{"compound": "Li2CoRhS4", "space_group": "P2/m", "system": "temperature: 300, bands: hse06, carriers: holes, doping: 19", "method": "perturbation theory (r2SCAN)", "AMSET input high-frequency relative permittivity": 11.7}
{"compound": "CsRbSn2O3", "space_group": "R-3m, No. 166", "system": "temperature: 300, carriers: holes, doping: 19", "method": "DFT (r2SCAN)", "AMSET input high-frequency relative permittivity": 4.3, "relative permittivity ε_r (static, AMSET input)": 9.1, "effective POP energy [meV]": 28, "longitudinal elastic modulus (AMSET input) [GPa]": 54}
{"compound": "BaPb3Ti4O12", "space_group": "I4mm, No. 107", "system": "temperature: 300, bands: hse06, carriers: holes, doping: 19", "method": "perturbation theory (r2SCAN)", "AMSET input high-frequency relative permittivity": 5.8}
{"compound": "defect chalcopyrite HgIn2Te4", "method": "perturbation theory (r2SCAN)", "AMSET input high-frequency relative permittivity": 9.7}
{"compound": "CsNdO2", "space_group": "P6_3/mmc, No. 194", "method": "perturbation theory (PBEsol)", "AMSET input high-frequency relative permittivity": 4.3}
{"compound": "LiRhSeS", "space_group": "P3m1, No. 156", "system": "temperature: 300, bands: hse06, carriers: holes, doping: 19", "method": "perturbation theory (r2SCAN)", "AMSET input high-frequency relative permittivity": 13.0}
{"compound": "PdPt2S6", "space_group": "P21/c", "system": "temperature: 300, bands: hse06, carriers: holes, doping: 19", "method": "perturbation theory (r2SCAN)", "AMSET input high-frequency relative permittivity": 10.4}
{"compound": "CaGa2N2", "space_group": "R-3m, No. 166", "system": "temperature: 300, carriers: holes, doping: 18", "method": "DFT (r2SCAN)", "AMSET input high-frequency relative permittivity": 7.0, "relative permittivity ε_r (static, AMSET input)": 15.2, "effective POP energy [meV]": 75, "longitudinal elastic modulus (AMSET input) [GPa]": 268}
{"compound": "delafossite cuprous aluminate", "space_group": "R-3m, No. 166", "system": "temperature: 300, bands: hse06, carriers: holes, doping: 19", "method": "perturbation theory (r2SCAN)", "AMSET input high-frequency relative permittivity": 5.3}
{"compound": "tin(IV) selenide", "space_group": "Pmc2_1, No. 26", "system": "temperature: 300, bands: hse06, carriers: electrons, doping: 19", "method": "perturbation theory (r2SCAN)", "AMSET input high-frequency relative permittivity": 6.9}
{"compound": "rocksalt zinc(II) oxide", "space_group": "Fm-3m, No. 225", "system": "temperature: 300, bands: hse06, carriers: electrons, doping: 19", "method": "perturbation theory (r2SCAN)", "AMSET input high-frequency relative permittivity": 4.8}
{"compound": "Ruddlesden-Popper barium orthoplumbate", "system": "temperature: 300, carriers: electrons, doping: 19", "method": "DFT (r2SCAN)", "AMSET input high-frequency relative permittivity": 4.6, "relative permittivity ε_r (static, AMSET input)": 26.6, "effective POP energy [meV]": 43, "longitudinal elastic modulus (AMSET input) [GPa]": 161}
{"compound": "Ho2SeS2", "space_group": "Immm, No. 71", "method": "perturbation theory (PBEsol)", "AMSET input high-frequency relative permittivity": 6.7}
{"compound": "KAuS", "space_group": "Cmcm, No. 63", "system": "temperature: 300, carriers: holes, doping: 19", "method": "DFT (r2SCAN)", "AMSET input high-frequency relative permittivity": 4.3, "relative permittivity ε_r (static, AMSET input)": 9.8, "effective POP energy [meV]": 16, "longitudinal elastic modulus (AMSET input) [GPa]": 30}